r2SCAN gives Ti₂ZnB₂ in Cmmm, no. 65 a room-temperature resistivity of 15 micro-ohm cm.
Boltzmann equation in r2SCAN gives chalcopyrite GaAs₀.₅P₀.₅ (temperature: 300) an isotropic average of the lattice thermal conductivity at 300 K at the r2SCAN level of 40.8 W m⁻¹ K⁻¹, a smallest eigenvalue of the κ_L tensor at 300 K (r2SCAN-BTE) of 40.17 W m⁻¹ K⁻¹, an anisotropy factor κ_lat(max)/κ_lat(min) at T = 300 K from the BTE with the r2SCAN meta-GGA of 1.02, a r2SCAN BTE mode-averaged phonon linewidth normalized by frequency at 300 K of 0.53 % and a r2SCAN BTE coherent share of κ_lat at 300 K of 0.63 %. In the lab, GaAs0.5P0.5 (alloy, F-43m) shows a thermal conductivity of 0.14 W/(cm K) (polycrystal, 273 K, Te-, Se- or Si-doped, n = 2-4e18 cm-3).
r2SCAN gives Ag₂MgSiTe₄ in I4̄2m, no. 121 a total magnetic moment per atom of 0.0 μB/atom.
r2SCAN gives Sr₂Pt₂Cu in Immm, no. 71 an atomic volume of 23 A^3/atom.
HSE06 gives Ba₂PbCeO₆ in R3̄, no. 148 a calculated E_g^dir of 3.76 eV, a bandgap calculated with spin–orbit coupling (SOC) of 3.64 eV, a ρ_calc of 7.35 g/cm3 and an energy relative to competing phases of -10 meV/atom.
G0W0 with spin-orbit coupling predicts that Ga₂GeSe in I4̄2d, no. 122 has a calculated band gap E_g of 1.2 eV.
r2SCAN predicts that La₃Bi₂Te in C2/m, no. 12 has a modulus of rigidity (G) of 30 GPa and an elastic modulus of 75 GPa.
vdW-DF3-opt2 predicts that HfSe₅ in Cmcm, no. 63 has a ρ_calc of 6.18 g/cm3, an energy relative to competing phases of 16 meV/atom and a density of states at the Fermi level of 0.00 per eV per atom.